Task: estimate the RPBE//r²SCAN+rVV10 result for the reaction O-H* + SiH3(NiPr2) → O-SiH3* + HNiPr2 (first ligand exchange) on bixbyite-structure In2O3(111) surface hydroxylated with 3.4 bridge-bonded OH per nm² (surface supercell of 1.78 nm²) (remark: not checked against measurements).
Answer: adsorption energy before reaction, E(adsorbed) − E(separated) 0.71 eV, energy change on going from the separated reactants to the separated products 0.14 eV, ΔE_rxn from the separated reactants to the separated products, at the most favourable site found -0.66 eV, reaction energy ΔE, separated reactants → adsorbed products (before desorption) 0.21 eV and E_des (product) -0.07 eV

Task: estimate the r²SCAN+rVV10 result for the reaction Ge-H* + TiCl4 → Ge-Cl* + TiHCl3 (ligand's swap with surface hydrogen) on dimerized Ge(100)-(2×1), θ(H) = 1 ML, one H on every dimer atom (surface supercell of 1.28 nm²) (remark: not checked against measurements).
Answer: adsorption energy before reaction, E(adsorbed) − E(separated) -0.43 eV, energy change on going from the separated reactants to the separated products 1.17 eV, reaction energy ΔE, separated reactants → adsorbed products (before desorption) 0.61 eV and E_des (product) 0.55 eV

Q: What does r²SCAN+rVV10 give for the reaction O-H* + SiBr4 → O-SiBr3* + HBr (first ligand exchange) on hydroxylated m-HfO2(-111) (2.3 terminal OH nm⁻², 2.3 bridging OH nm⁻²) (simulation cell of area 1.31 nm²) (remark: not checked against measurements)?
A: The E(pre-reaction complex) − E(surface) − E(gas-phase reactant) is -1.69 eV, the energy of the separated products relative to the separated reactants for the best site identified is -1.33 eV and the ΔE (separated reactants → adsorbed products, before desorption) is -0.94 eV.

Q: What does RPBE//r²SCAN+rVV10 give for the reaction H2(g) + C2H5* → H* + C2H6(g) (exchange with a surface group; the molecule's H atom bonds to the surface group's C atom, and the rest of the molecule stays on the surface) at a surface In atom on otherwise H-covered InN(0001) (H on three top atoms in four, a neighbouring In bears H, 1.30 nm² cell) (remark: not checked against measurements)?
A: The adsorption energy before reaction, E(adsorbed) − E(separated) is 0.02 eV, the energy change on going from the separated reactants to the separated products is -0.64 eV, the reaction energy ΔE, separated reactants → adsorbed products (before desorption) is -0.51 eV and the E_des (product) is -0.13 eV.

Q: What does RPBE//r²SCAN+rVV10 give for the reaction O-AlMeCl* + H2O2 → O-AlCl(OMe)* + H2O (oxidant's insertion; following O-H* + AlMe2Cl → O-AlMeCl* + CH4; the grafted Al is bonded to one O and two OH of the surface) on hydroxylated α-Al2O3(0001), with 15.3 bridging OH per nm² (simulation cell of area 1.37 nm²) (remark: not checked against measurements)?
A: The E(pre-reaction complex) − E(surface) − E(gas-phase reactant) is -0.08 eV, the final-state energy with the by-product desorbed, referenced to the isolated reactants is -3.83 eV, the ΔE (separated reactants → adsorbed products, before desorption) is -4.04 eV and the energy cost of releasing the product molecule from the surface into the gas phase is 0.21 eV.

Q: What does rev-vdW-DF2//r²SCAN+rVV10 give for the reaction N-H* + BCl3 → N-BCl2* + HCl (first ligand exchange) on low-cristobalite SiO2(101) carrying 4.9 NH2 per 100 Å² (simulation cell of area 1.63 nm²) (remark: not checked against measurements; the surface is metastable, as it has a lower form)?
A: The E(pre-reaction complex) − E(surface) − E(gas-phase reactant) is -1.54 eV, the final-state energy with the by-product desorbed, referenced to the isolated reactants is -0.54 eV, the energy of the separated products relative to the separated reactants for the best site identified is -0.64 eV, the ΔE (separated reactants → adsorbed products, before desorption) is -1.08 eV and the energy cost of releasing the product molecule from the surface into the gas phase is 0.54 eV.

Task: estimate the HSE06-D3(BJ)//r²SCAN+rVV10 with a CCSD(T) cluster correction result for the etch step (*Si)2(*SiH)Si(NH2) + HBr(g) → (*Si)2(*SiH)SiBr + NH3(g) (HBr replacing NH2) on Si(100)-(2×1) fully covered by NH2–Si–Si–H dimers, all oriented the same way within the row (in-plane cell area of 1.18 nm²) (remark: not checked against measurements; a proton is already shared or passed in the adsorbed state).
Answer: E_ads = E(surface + reactant) − E(surface) − E(reactant) -0.95 eV

Q: What does RPBE//r²SCAN+rVV10 give for the reaction N-Si(SiCl3)Cl2* + N2H4 → N-Si(SiCl3)Cl(NHNH2)* + HCl (co-reactant's ligand exchange; following N-H* + Si2Cl6 → N-Si(SiCl3)Cl2* + HCl; the grafted Si is bonded to one NH of the surface; SiCl3 = trichlorosilyl) on β-Si3N4 (0001) surface with NH2 and NH densities of 6.0 and 6.0 nm⁻², respectively (surface supercell of 1.50 nm²) (remark: not checked against measurements)?
A: The adsorption energy before reaction, E(adsorbed) − E(separated) is 0.06 eV, the energy change on going from the separated reactants to the separated products is 0.63 eV, the ΔE_rxn from the separated reactants to the separated products, at the most favourable site found is 0.42 eV, the reaction energy ΔE, separated reactants → adsorbed products (before desorption) is 0.05 eV and the E_des (product) is 0.58 eV.

Task: estimate the ωB97M-V//r²SCAN+rVV10 result for the ligand transfer Cl* + CH3COOH → CH3COO* + HCl, which hands CH3COO to a top Cu atom (originally bonded to 3 Cl) on CuCl(110) slab (cell area 1.60 nm²) (remark: not checked against measurements; the whole slab distorted, so it may not be the real surface).
Answer: E_ads of the reactant prior to reaction (more negative = stronger binding) -0.74 eV and reaction energy ΔE = E(separated products) − E(separated reactants), lowest-energy surface structure found 0.65 eV

Task: estimate the HSE06-D3(BJ)//r²SCAN+rVV10 result for the etch step *Mg + *OH + HF(g) → *Mg-F + H2O(g) (HF turning OH into H2O) on hydroxylated MgO(111) slab bearing 13.1 bridging OH per nm² (in-plane cell area of 0.91 nm²) (remark: not checked against measurements).
Answer: E_ads = E(surface + reactant) − E(surface) − E(reactant) -0.85 eV, ΣE(isolated products) − ΣE(isolated reactants) -0.87 eV, energy of the adsorbed products relative to the separated reactants -1.49 eV and energy required to desorb the volatile reaction product 0.61 eV

Q: What does r²SCAN+rVV10 give for the etch step *ZrF4 + HCl(g) → *ZrF4-Cl + H (on 1 O), where Cl is shared with Zr (HCl splitting its H-Cl bond) on fluorinated monoclinic ZrO2(-111) (F: 18.0 nm⁻²) (initial Zr coordination: O at 1.97, O at 1.99, O at 2.24, F at 2.02, F at 2.07, F at 2.16, F at 2.36 Å, lateral cell area 1.33 nm²) (remark: not checked against measurements; the surface is metastable, as it has a lower form)?
A: The E_ads = E(surface + reactant) − E(surface) − E(reactant) is -0.39 eV.

Q: What does HSE06-D3(BJ)//r²SCAN+rVV10 give for the reaction NH3(g) + Cl* → NH2* + HCl(g) (exchange with a surface group; the molecule's H atom bonds to the surface group's Cl atom, and the rest of the molecule stays on the surface) at a surface Ga atom on otherwise clean GaN(11-20) surface (H on an adjacent N atom, 1.14 nm² surface cell) (remark: not checked against measurements)?
A: The E(pre-reaction complex) − E(surface) − E(gas-phase reactant) is -1.95 eV and the final-state energy with the by-product desorbed, referenced to the isolated reactants is 1.01 eV.

Task: estimate the rev-vdW-DF2//r²SCAN+rVV10 result for the reaction Ga(CH3)3(g) → Ga(CH3)2* + CH3* (dissociative adsorption) at two atoms of one trimer (bare As and bare As) on clean (2×2)-reconstructed InAs(111)B surface (surface supercell of 1.92 nm²) (remark: not checked against measurements).
Answer: adsorption energy before reaction, E(adsorbed) − E(separated) -0.53 eV and ΔE_rxn from the separated reactants to the product, at the most favourable site found -0.86 eV

Task: estimate the HSE06-D3(BJ)//r²SCAN+rVV10 result for the etch step (*Ge)(*GeCl)(*Si)SiCl + H(g) → Si-H-Ge, with the radical bridging the two atoms whose bond has parted (H• breaking the Si-Ge back bond, from the Si side) on Si0.5Ge0.5(100)-(2×1), with one Cl on each dimer atom (1.22 nm² cell) (remark: not checked against measurements; one random arrangement of the alloy).
Answer: E_ads of the reactant prior to reaction (more negative = stronger binding) -0.02 eV

Q: What does r²SCAN+rVV10 give for the reaction C3H8(g) → CH(CH3)2* + H* (dissociative adsorption; CH(CH3)2 goes to the Al atom and H to the N atom) at two bonded surface atoms (bare Al and bare N) on adsorbate-free AlN(11-20) (simulation cell of area 1.07 nm²) (remark: not checked against measurements)?
A: The E(pre-reaction complex) − E(surface) − E(gas-phase reactant) is -0.57 eV and the ΔE_rxn (separated reactants → product) is -0.62 eV.

Task: estimate the HSE06-D3(BJ)//r²SCAN+rVV10 result for the ligand transfer F* + AlCl(CH3)2 → CH3* + AlFCl(CH3), which hands CH3 to a top Ga atom (originally bonded to 3 F and 2 O; already with 2 CH3 in place of as many F; already 2.8 Å from its original site) on fluorinated β-Ga2O3(010) with 11.6 F/nm² (cell area 1.37 nm²) (remark: not checked against measurements; the surface is metastable, as it has a lower form).
Answer: E_ads of the reactant prior to reaction (more negative = stronger binding) -1.89 eV

Q: What does RPBE//r²SCAN+rVV10 give for the reaction Ni(CO)4 → Ni(CO)3* + CO* (dissociative adsorption) on uncovered Cu(111) surface (surface supercell of 0.88 nm²) (remark: not checked against measurements)?
A: The adsorption energy before reaction, E(adsorbed) − E(separated) is 0.83 eV, the ΔE_rxn from the separated reactants to the product is 0.66 eV and the ΔE_rxn from the separated reactants to the product, at the most favourable site found is 0.23 eV.

Q: What does HSE06-D3(BJ)//r²SCAN+rVV10 give for the ligand transfer F* + In(CH3)3 → CH3* + InF(CH3)2, which hands CH3 to a top Zr atom (originally bonded to 6 F) on β-ZrF4(-111) (1.80 nm² cell) (remark: not checked against measurements; a ligand has nearly transferred in the adsorbed state)?
A: The E_ads of the reactant prior to reaction (more negative = stronger binding) is -0.87 eV.

Q: What does RPBE//r²SCAN+rVV10 give for the reaction TaCl5 → TaCl4* + Cl* (dissociative adsorption) on uncovered Ta(110) surface (surface supercell of 1.23 nm²) (remark: not checked against measurements)?
A: The adsorption energy before reaction, E(adsorbed) − E(separated) is -2.51 eV and the ΔE_rxn from the separated reactants to the product, at the most favourable site found is -3.34 eV.

Q: What does rev-vdW-DF2//r²SCAN+rVV10 give for the reaction AsH3(g) + CH3* → AsH2* + CH4(g) (exchange with a surface group; the molecule's H atom bonds to the surface group's C atom, and the rest of the molecule stays on the surface) at a surface In atom on otherwise clean 2×2 reconstruction of the InP(111)A face (H on an adjacent P, 1.80 nm² surface cell) (remark: not checked against measurements)?
A: The adsorption energy before reaction, E(adsorbed) − E(separated) is -0.36 eV, the energy change on going from the separated reactants to the separated products is -1.12 eV, the reaction energy ΔE, separated reactants → adsorbed products (before desorption) is -1.25 eV and the E_des (product) is 0.13 eV.

Q: What does rev-vdW-DF2//r²SCAN+rVV10 give for the reaction SiCl3CH3(g) → SiCl2CH3* + Cl* (dissociative adsorption; SiCl2CH3 goes to the C atom and Cl to the Si atom) at two bonded surface atoms (bare Si and bare C) on 4H-SiC(11-20) slab with the remaining surface sites capped by H atoms (simulation cell of area 1.07 nm²) (remark: not checked against measurements)?
A: The E(pre-reaction complex) − E(surface) − E(gas-phase reactant) is -0.66 eV and the ΔE_rxn (separated reactants → product) is -1.40 eV.

Task: estimate the rev-vdW-DF2//r²SCAN+rVV10 result for the ligand transfer F* + AlCl(CH3)2 → Cl* + AlF(CH3)2, which hands Cl to a top Al atom (originally bonded to 5 F) on α-AlF3(11-20) (1.39 nm² cell) (remark: not checked against measurements).
Answer: E_ads of the reactant prior to reaction (more negative = stronger binding) -1.71 eV, energy change of reaction, separated reactants to products after desorption 0.04 eV, reaction energy before product desorption, relative to the separated reactants -1.74 eV and reaction energy of the product desorption step 1.78 eV

Task: estimate the RPBE//r²SCAN+rVV10 result for the reaction O-H* + YCp3 → O-Y(C5H5)2* + CpH (first ligand exchange) on bixbyite-structure Y2O3(111) surface hydroxylated with 3.1 bridge-bonded OH per nm² (surface supercell of 1.94 nm²) (remark: not checked against measurements).
Answer: adsorption energy before reaction, E(adsorbed) − E(separated) 0.49 eV, energy change on going from the separated reactants to the separated products 0.32 eV, ΔE_rxn from the separated reactants to the separated products, at the most favourable site found -0.08 eV, reaction energy ΔE, separated reactants → adsorbed products (before desorption) 0.59 eV and E_des (product) -0.28 eV

Q: What does r²SCAN+rVV10 give for the reaction Te(C2H5)2(g) → TeC2H5* + C2H5* (dissociative adsorption; TeC2H5 goes to the As atom and C2H5 to the Al atom) at two bonded surface atoms (bare Al and bare As) on clean AlAs(110) (1.36 nm² cell) (remark: not checked against measurements)?
A: The E(pre-reaction complex) − E(surface) − E(gas-phase reactant) is -1.56 eV and the ΔE_rxn (separated reactants → product) is -1.60 eV.